Calculated properties

Q: What does GGA-PBEsol give for TaNiSb (space group P63/mmc)?
A: The B0 is 184 GPa.

Task: estimate the r²SCAN result for PdSn (space group P63/mmc) (remark: without LO-TO splitting).
Answer: maximum zone-center phonon frequency (no LO-TO splitting) 210 cm^-1

Task: estimate the DD-PBE0+SOC result for Li2AgAuS2 (space group C2/m).
Answer: theoretical band gap 2.47 eV

Task: estimate the SevenNet-0 (machine-learned potential) result for YSc3C2Se2 (space group P3m1).
Answer: second-order elastic constant C44 63.63 GPa, isotropic Poisson ratio (VRH) 0.265, polycrystalline P-wave velocity 6.297 km/s, polycrystalline shear wave velocity 3.561 km/s and Debye temperature from elastic wave velocities 456.1 K

Task: estimate the r²SCAN result for Sr3CaCu2 (space group P4/mmm).
Answer: formation energy 0.07 eV atom⁻¹

Q: What does GGA-PBEsol give for SrAgIn2Ge (space group I4mm) (remark: without LO-TO splitting)?
A: The maximum zone-center phonon frequency (no LO-TO splitting) is 207 cm^-1.

Task: estimate the r²SCAN result for Cs3TaO2S2 (space group Imm2).
Answer: average ε∞ 2.838 and long-wavelength index of refraction (isotropic average) 1.685

Task: estimate the HSE result for W3V (space group Fm-3m).
Answer: formation energy -0.10 eV atom⁻¹